r²SCAN+rVV10 gives the (010) face of triclinic Mg2TlSn2As5 (P1, #1) a surface energy γ of 0.7 J m-2.

r2SCAN meta-GGA predicts that the (310) face of tetragonal Mo2AlB2 (P4/mbm, #127) has a surface energy γ of 2.8 J m-2.

r2SCAN meta-GGA predicts that the (120) face of orthorhombic Zr6ON2 (Pnnm, #58) has a surface energy γ of 1.8 J m-2.

r²SCAN+rVV10 gives the (100) surface of Lu2HfSnS6 (Fdd2) a surface energy γ of 0.6 J m-2.

r2SCAN meta-GGA gives the (111) face of orthorhombic LiSrOF (Pnma, #62) a surface energy γ of 0.8 J m-2.

r2SCAN meta-GGA gives the (11-23) face of rhombohedral AcWN3 (R3c, #161) (remark: may be polar) a surface energy γ of 1.6 J m-2.

r2SCAN meta-GGA gives the (021) face of monoclinic ordered CoGe0.5Si0.5 (P2_1, #4) (no spin) a surface energy γ of 1.8 J m-2.

r2SCAN meta-GGA predicts that the (10-10) face of hexagonal CoIr2 (P6_3/mmc, #194) has a surface energy γ of 2.5 J m-2.

r2SCAN meta-GGA gives the (001) surface of TiPd4Zn3 (P21/m) a surface energy γ of 1.3 J m-2.

r2SCAN meta-GGA predicts that the (001) face of tetragonal Sr3Zn2Sc2As2O5 (I4/mmm, #139) (remark: may be polar) has a surface energy γ of 1.1 J m-2.

r2SCAN meta-GGA gives the (111) face of orthorhombic Cs2SrBr4 (Cmce, #64) a surface energy γ of 0.2 J m-2.

r2SCAN meta-GGA gives the (01-12) face of rhombohedral Sr4Ti3Nb2O15 (R-3m, #166) a surface energy γ of 1.1 J m-2.